* V2Ir3Pt3 [P-6m2], neutral Ir antisite on the Pt site, 24-atom supercell: DFT-r2SCAN average nearest-neighbor outward relaxation at the defect site -0.018 angstrom, largest displacement magnitude among host-lattice atoms 0.032 angstrom